[GLLB-SC] Li5PS4Cl2 in Amm2, No. 38, biaxially strained by -1% in the (001) plane: calculated band gap = 4.67 eV
[revPBE] HfAl2CaO6 in Imm2, No. 44: calculated band gap = 4.22 eV
[DFT (PBEsol)] PtNi in Pm-3m, No. 221: calculated band gap = 0.00 eV [experiment: Pt0.5Ni0.5 (alloy, disordered fcc, Fm-3m): band gap 0 eV (a metal, no gap)]
[GW (G0W0@PBE)] AlN, biaxially strained by -1% in the (0001) plane: calculated band gap = 5.73 eV [experiment: unstrained AlN (wurtzite, P63mc): band gap 6.2 eV (298 K)]
[DFT (PBE)] Ca3GeAs in Pm-3m, No. 221: calculated band gap = 0.00 eV
[rSCAN] AgAlTe2 in P-3m1, -1.5% biaxial strain in the (0001) plane: calculated band gap = 0.00 eV [experiment: unstrained AgAlTe2 (I-42d): band gap 2.27 eV]
[AM05] tetrarooseveltite (BiAsO4), biaxially strained by -1% in the (001) plane: calculated band gap = 2.65 eV
[SCAN] Tl3GeF7 in P4/mbm, No. 127, biaxially strained by -1.6% in the (001) plane: calculated band gap = 3.86 eV
[HSE06@PBE] Hf4SO7 in P1, No. 1, uniaxial strain ε = +1% along [010]: calculated band gap = 4.76 eV
[GW (G0W0@LDA)] antifluorite Na2O, biaxially strained by +0.8% in the (110) plane: calculated band gap = 3.98 eV
[DFT (PBE)] Ir3Ru4 in R-3m, No. 166: calculated band gap = 0.00 eV
[GW (G0W0@PBE)] brucite (MgH2O2), shear strain of +2.25% between the [0001] and [1-100] directions: calculated band gap = 7.43 eV
[HSEsol] cubic CsPbBr3 in Pm-3m, +2.25% shear strain between [001] and [110]: calculated band gap = 2.34 eV
[HSE03] ordered Sn0.5Si0.5O2 in P2, No. 3, biaxially strained by +2% in the (001) plane: calculated band gap = 4.29 eV
[DFT (PBE)] Ga5P2Bi3 in Imm2: calculated band gap = 0.00 eV
[PW91] CuLi2O2 in C2/c, No. 15, uniaxial strain ε = -1.5% along [100]: calculated band gap = 0.00 eV
[DFT (PBE)] Pt2AuAg in P2/m, -1.5% biaxial strain in the (001) plane: calculated band gap = 0.00 eV
[non-SCC DFTB+LJ (tight binding)] C, freestanding sheet: calculated band gap = 0.00 eV
[HSEsol] cubic PbCsF3 in Pm-3m, No. 221: calculated band gap = 3.29 eV
[HSE06@PBE] Y2Se2HI in Pmm2: calculated band gap = 1.12 eV
[AM05] In3P2As in C222, No. 21: calculated band gap = 0.18 eV
[hybrid DFT (HSE06)] LiSbBr4 in P2/m, No. 10, at a pressure of 1 GPa: calculated band gap = 2.24 eV
[MS2] Ni3PtSiGe3 in Pm, No. 6, biaxially strained by +1.6% in the (001) plane: calculated band gap = 0.00 eV
[DFT (PBEsol)] In8AuCuMn2 in P422, No. 89, uniaxial strain ε = +2% along [110]: calculated band gap = 0.00 eV